DFT results

Si(110), with one H on each top Si atom versus amorphous SiO2 with 4.1 OH per nm², initial uptake of SiH4 with no inhibitor, precursor at 10 Pa / transition-state theory on r²SCAN+rVV10 (no better than guessing on published processes) (remark: this method missed its lab check on sticking probabilities; first steps on ideal surfaces, not a film's selectivity; one patch of a glass that a learned potential made; the slab has a lower form; this approach missed its lab check on selectivity; uptake on H-terminated Si(110) may be too low) / log10 of the uptake rate on H-terminated Si(110) over that on SiO2 (400 °C) -8.3 / log10 of the uptake rate on H-terminated Si(110) over that on SiO2 (500 °C) -7.0 / log10 of the uptake rate on H-terminated Si(110) over that on SiO2 (600 °C) -6.0